SiO2/4H-SiC structure with polar interfaces, Si atom (bonded to 4 C at 1.84 to 1.89 Å; 1.8 Å from the defect's centre; 1.4 Å into the 4H-SiC from the interface at the C face (000-1) of 4H-SiC) at a C dangling bond (backed by three Si) (charge 0; spin moment 1 μB; 0.9 Å into the 4H-SiC from the interface at the C face (000-1) of 4H-SiC) in a stack | PBEsol ΔSCF on HSE06 geometries (remark: atoms' shifts narrowly missed their lab check; one small model of the interface; the mean of any spin-split line; the frozen core made Si's shifts 12% too large in test molecules) | core-level Si 2p binding-energy shift (relative to the same atom without the defect) -0.10 eV
nitrided SiO2 on Si(110), Si atom (bonded to 3 Si at 2.34 to 2.37 Å; 0.0 Å from the defect's centre; 0.4 Å into the Si from the interface) at a Si dangling bond (backed by three Si, a centre of the Pb family) (charge -1; 0.4 Å into the Si from the interface) in a stack | HSE06 ΔSCF (remark: atoms' shifts narrowly missed their lab check; one small model of the interface; the frozen core made Si's shifts 12% too large in test molecules) | core-level Si 2p binding-energy shift (relative to the same atom without the defect) -1.55 eV